lanthanum tin selenide (La2SnSe) in R-3m
functional: r2SCAN+rVV10
energy of formation: -1.58 eV per atom